Task: estimate the r2SCAN+U result for CaInPuBr6 in P-31c.
Answer: mean Bader charge (Ca) 1.57 e, mean Bader charge (In) 0.79 e, mean Bader charge (Pu) 1.95 e and mean Bader charge (Br) -0.72 e

Q: What does DFT-r2SCAN give for Y2AuGa in P4/mmm?
A: The mean Bader charge (Y) is 1.62 e, the mean Bader charge (Au) is -1.72 e and the mean Bader charge (Ga) is -1.52 e.

Q: What does DFT-r2SCAN give for La2NiGa7 in P-4m2?
A: The mean Bader charge (La) is 1.45 e, the mean Bader charge (Ni) is -0.54 e and the mean Bader charge (Ga) is -0.34 e.

Task: estimate the DFT-r2SCAN result for Hf$_4$WZn$_3$ in No. 123.
Answer: mean Bader charge (Hf) 1.14 e, mean Bader charge (W) -1.43 e and mean Bader charge (Zn) -1.04 e

Q: What does r2SCAN+rVV10 give for C$_{13}$H$_{15}$BrNO$_5$Re in No. 2?
A: The mean Bader charge (N) is -1.35 e, the mean Bader charge (H) is 0.10 e, the mean Bader charge (Re) is 1.53 e, the mean Bader charge (C) is 0.38 e, the mean Bader charge (O) is -1.20 e and the mean Bader charge (Br) is -0.63 e.

Q: What does DFT-r2SCAN give for Al$_2$Ni$_5$Pt in No. 55?
A: The mean Bader charge (Ni) is -0.48 e, the mean Bader charge (Pt) is -1.71 e and the mean Bader charge (Al) is 2.06 e.

Q: What does DFT-r2SCAN give for Ag6Au in R-3m?
A: The mean Bader charge (Ag) is 0.06 e and the mean Bader charge (Au) is -0.37 e.

Task: estimate the r2SCAN+rVV10 result for C9H5BrO2 in P21.
Answer: mean Bader charge (C) 0.21 e, mean Bader charge (H) 0.11 e, mean Bader charge (O) -1.20 e and mean Bader charge (Br) -0.10 e

Q: What does DFT-r2SCAN give for F$_6$MgSi in No. 148?
A: The mean Bader charge (Mg) is 1.82 e, the mean Bader charge (Si) is 3.43 e and the mean Bader charge (F) is -0.87 e.

Task: estimate the DFT-r2SCAN result for ILaO$_9$V$_2$ in No. 57.
Answer: mean Bader charge (La) 2.33 e, mean Bader charge (V) 2.30 e, mean Bader charge (I) 2.74 e and mean Bader charge (O) -1.08 e

Q: What does r2SCAN+rVV10 give for Bi$_8$La$_4$Rh$_3$ in No. 115?
A: The mean Bader charge (La) is 1.49 e, the mean Bader charge (Rh) is -0.77 e and the mean Bader charge (Bi) is -0.46 e.

Q: What does DFT-r2SCAN give for Te$_4$Zr$_5$ in No. 87?
A: The mean Bader charge (Zr) is 1.02 e and the mean Bader charge (Te) is -1.27 e.